r²SCAN on HSE06 geometries gives Ti on Zr's site next to interstitial F in monoclinic ZrO2 (P21/c) (charge -2, spin 1/2, about C1 symmetry, nucleus: Zr with 7 O at 2.08 to 2.25 Å, 3.39 Å from the atom with the most spin) (remark: not checked against measurements) a quadrupole coupling eQVzz/h of ⁹¹Zr of -23.7 MHz.
HSE06 gives the La_Hf–Si_Hf pair in ordered Hf0.5Zr0.5O2 (Pc, monoclinic) (polar orthorhombic phase, Hf and Zr in alternate (001) planes, charge 0, spin 1/2, about C1 symmetry, nucleus: Zr with 7 O at 2.06 to 2.33 Å, 2.17 Å from the atom with the most spin) (remark: a lower, rearranged state exists) a quadrupole coupling eQVzz/h of ⁹¹Zr of 34.3 MHz, a field-gradient asymmetry η of 0.44, a net spin on the atom (in its Voronoi cell) of 0.003 electrons and a net p spin on the atom (in its PAW sphere) of 0.001 electrons.
r²SCAN on HSE06 geometries predicts that the W_Hf–Zr_Hf pair in monoclinic hafnium oxide (P21/c, monoclinic) (charge +1, spin 1/2, about C1 symmetry, nucleus: Zr with 7 O at 2.04 to 2.29 Å, part of the defect, 3.45 Å from the atom with the most spin) (remark: not checked against measurements) has a quadrupole coupling eQVzz/h of ⁹¹Zr of -29.2 MHz.
PBEsol on HSE06 geometries gives the Al_Si–Y_Zr pair in zircon-type ZrSiO4 (charge -1, spin 1/2, about Cs symmetry, nucleus: Zr with 8 O at 2.11 to 2.28 Å, 2.28 Å from the atom with the most spin) a quadrupole coupling eQVzz/h of ⁹¹Zr of -11.0 MHz and a net spin on the atom (in its Voronoi cell) of -0.010 electrons.